When CaNiUS3 (Cmcm, no. 63) is calculated with r2SCAN shifted to the HSE06 gap, the theoretical excess of the optical onset over the energy gap is 0.03 eV, the direct optical absorption onset E$_{onset}$ at 10 μm⁻¹ is 1.45 eV, the direct absorption coefficient at 589 nm is 18 per μm and the photovoltaic efficiency limit of a 0.5 μm film from direct optical transitions is 31.8 %.
When Nb$_{5}$V$_{2}$Mo$_{5}$ (C2/m) is calculated with r2SCAN, the E$_{f}$ is -0.07 eV per atom.
When USnS$_{3}$ (Pnma) is calculated with r2SCAN+rVV10, the net magnetization is 0.17 T and the P(E$_{F}$) is 100 %.
When ordered Hf$_{2.5}$Ti$_{0.5}$In (I4/mmm) is calculated with r2SCAN, the zz component of the Ti electric-field-gradient tensor in its principal axis system is -3.76 ×10²¹ V/m², the asymmetry parameter η of the Ti EFG tensor is 0.00, the unsigned quadrupole coupling constant (QCC) of Ti is 22.4 MHz, the highest Ti NQR frequency is 4.81 MHz, the zz component of the In electric-field-gradient tensor in its principal axis system is -14.1 ×10²¹ V/m² and the asymmetry parameter η of the In EFG tensor is 0.00.
When TiRh$_{4}$Pt$_{4}$ (Cm) is calculated with r2SCAN, the elastic stiffness constant C$_{11}$ is 410 GPa, the elastic stiffness constant C$_{12}$ is 211 GPa, the elastic stiffness constant C$_{13}$ is 163 GPa, the elastic stiffness constant C$_{22}$ is 382 GPa, the elastic stiffness constant C$_{23}$ is 206 GPa and the elastic stiffness constant C$_{33}$ is 431 GPa.
When ordered W$_{0.25}$Mo$_{0.75}$B (Imm2) is calculated with r2SCAN, the ratio of absorption cross-section to particle volume for a small sphere suspended in water at wavelengths of 400 to 700 nm is 14 μm²/μm³ and the ratio of absorption cross-section to particle volume for a small sphere suspended in water at wavelengths of 700 to 1350 nm is 3.6 μm²/μm³.
When C$_{12}$H$_{12}$CuN$_{2}$O$_{2}$S (P$\bar{1}$) is calculated with r2SCAN+rVV10 shifted to the HSE06 gap, the refractive index n at 15° from [100] (λ = 589 nm) is 1.78, the n(589 nm) at 22° from c is 1.90 and the n (λ = 589 nm, E at 30° to b) is 1.93.
When Pb2YSbO6 (Fm-3m) is calculated with r2SCAN, the nearest-neighbour Sb–O distance is 1.97 angstrom, the nearest-neighbour Y–O distance is 2.20 angstrom and the nearest-neighbour Pb–O distance is 2.95 angstrom.
When RbV$_{2}$O$_{4}$(IO$_{3}$)$_{3}$ (Ima2) is calculated with r2SCAN, the nearest-neighbour V–O distance is 1.61 angstrom, the nearest-neighbour I–O distance is 1.79 angstrom and the nearest-neighbour Rb–O distance is 2.87 angstrom.
We ran HSE06 on C$_{35}$H$_{27}$N$_{3}$O$_{2}$ (C2) and found that its theoretical min. direct gap is 4.19 eV and its theoretical SOC-corrected band gap is 4.19 eV.
When Sc$_{2}$FeRh (P4/mmm) is calculated with r2SCAN, the net magnetization is 0.26 T and the P(E$_{F}$) is -52 %.
We ran r2SCAN on Ca$_{2}$Ni$_{3}$RuAs$_{4}$ (P$\bar{4}$m2) and found that its net magnetization is 0.047 T and its P(E$_{F}$) is 5 %.